First-principles data

saddle point for the gas-phase MoO₂Br₂ + SiH₄ → MoO(SiH₃)(OH)Br₂ addition, singlet-state reaction / ωB97X-D3(BJ) / length of the breaking H–Si bond: 1.88 Å / Mayer bond order for the H-Si bond being cleaved: 0.26 / r_Mo–Si (forming bond): 2.73 Å / Mayer bond order (MBO) of the Mo–Si bond being formed: 0.67 / r_H–O (forming bond): 1.27 Å / Mayer bond order (MBO) of the H–O bond being formed: 0.40
saddle point for the gas-phase MoO₂Br₂ + SiH₄ → Mo(SiH₃O)(OH)Br₂ addition, singlet-state reaction / ωB97X-D3(BJ) / length of the breaking H–Si bond: 1.79 Å / Mayer bond order for the H-Si bond being cleaved: 0.43 / r_H–O (forming bond): 1.25 Å / Mayer bond order (MBO) of the H–O bond being formed: 0.45 / r_Si–O (forming bond): 1.98 Å / Mayer bond order (MBO) of the Si–O bond being formed: 0.58
gas-phase reaction H2O + Si(OH)3(Si(OH)3) → SiH(OH)3 + Si(OH)4, second reactant: a molecular model of an oxygen vacancy, which is an Si-Si bond; surface modeled: silica / ωB97X-D3(BJ) / r_H–Si (new bond in product 1): 1.48 Å / MBO of the newly formed H–Si bond in product 1: 0.96 / new Si–O bond length in the second product: 1.64 Å / Mayer bond order of the second product's new silicon–oxygen bond: 1.25 / Hirshfeld charge on Si in the second product: 0.57 e
the gas-phase addition OsO4 + SiH4 → OsO2(SiH3O)(OH) / ωB97X-D3(BJ) / H···Si separation in the product after cleavage of this bond: 3.69 Å / Mayer bond order (MBO) of the cleaved H–Si bond in the product: 0.00 / new H–O bond length in the product: 0.98 Å / Mayer bond order of the product's new hydrogen–oxygen bond: 0.94 / new Si–O bond length in the product: 1.67 Å / Mayer bond order of the product's new silicon–oxygen bond: 1.04
transition state of the gas-phase addition Nb((CH3)3CN)(N(CH3)2)3 + SiH4 → Nb((CH3)3CNH)(N(CH3)2)3(SiH3), singlet-state reaction / ωB97X-D3(BJ) / length of the breaking H–Si bond: 1.92 Å / Mayer bond order for the H-Si bond being cleaved: 0.38 / r_Nb–Si (forming bond): 2.77 Å / Mayer bond order (MBO) of the Nb–Si bond being formed: 0.64 / r_H–N (forming bond): 1.34 Å / Mayer bond order (MBO) of the H–N bond being formed: 0.34
the gas-phase addition MoO2Cl2 + SiH4 → MoO(SiH3)(OH)Cl2 / ωB97X-D3(BJ) / H···Si separation in the product after cleavage of this bond: 4.52 Å / Mayer bond order (MBO) of the cleaved H–Si bond in the product: 0.00 / new Mo–Si bond length in the product: 2.56 Å / Mayer bond order of the product's new molybdenum–silicon bond: 0.87 / new H–O bond length in the product: 0.97 Å / Mayer bond order of the product's new hydrogen–oxygen bond: 0.94
gas-phase reaction Ru(C2H5)Cp(CO) + SiH(OSiH3)3 → RuH(Si(OSiH3)3)(C2H5)Cp(CO), second reactant: a molecular model of a hydride; surface modeled: silica / ωB97X-D3(BJ) (remark: the bond is only partly broken in the product) / H···Si separation in the product after cleavage of this bond: 1.92 Å / Mayer bond order (MBO) of the cleaved H–Si bond in the product: 0.27 / new Ru–H bond length in the product: 1.60 Å / Mayer bond order of the product's new ruthenium–hydrogen bond: 0.62 / new Ru–Si bond length in the product: 2.33 Å / Mayer bond order of the product's new ruthenium–silicon bond: 0.82
gas-phase reaction HF + Si(OH)3(Si(OH)3) → SiH(OH)3 + SiF(OH)3, second reactant: a molecular model of an oxygen vacancy, which is an Si-Si bond; surface modeled: silica / ωB97X-D3(BJ) / r_H–Si (new bond in product 1): 1.48 Å / MBO of the newly formed H–Si bond in product 1: 0.96 / new Si–F bond length in the second product: 1.59 Å / Mayer bond order of the second product's new silicon–fluorine bond: 1.14 / Hirshfeld charge on Si in the second product: 0.59 e
the gas-phase reaction NH3 + Si(OH)3(Si(OH)3) → SiH(OH)3 + Si(OH)3(NH2), second reactant: a molecular model of an oxygen vacancy, which is an Si-Si bond; surface modeled: silica / ωB97X-D3(BJ) / r_H–Si (new bond in product 1): 1.48 Å / MBO of the newly formed H–Si bond in product 1: 0.96 / new Si–N bond length in the second product: 1.70 Å / Mayer bond order of the second product's new silicon–nitrogen bond: 1.23 / Hirshfeld charge on Si in the second product: 0.54 e